crystal & symmetry & system & method & surface energy per unit area [J/m²] \\
\hline
half-Heusler ZrCoSb & F-43m & (110) surface, 10.8 Å film & MACE-MPA-0 (machine-learned potential) & 1.53 \\